With HSE12s, we obtain for HfLi4S4 [I-42m] a calculated E_g^dir of 4.615 eV, a hole effective mass (harmonic mean over directions) of 1.534 m_e, a Hill shear modulus of 15.22 GPa, a modulus of elasticity (Hill average) of 38.25 GPa, an elastic modulus C11 of 60.96 GPa and an elastic modulus C12 of 12.06 GPa.
Calculations on I6InK3Tl2 [Cm] with r²SCAN yield a m_e* of 0.37 m_e.
With GGA-PBEsol, we obtain for ordered Ga0.4Al0.6As [R3m] (remark: doubtful) a static ε_r of 13.1.
With LDA, we obtain for HfRhNiCu [Pmmm] (-0.8% biaxial strain in the (001) plane) a density of states N(E) averaged over approximately E_F ± 0.2 eV of 0.294 states/eV per atom, an avg. Fermi velocity v_F of 2.903 10⁵ m/s, a strain-induced change in total energy of 1.777 meV/atom and a mean in-plane normal stress in the tension-positive convention of -2.655 GPa.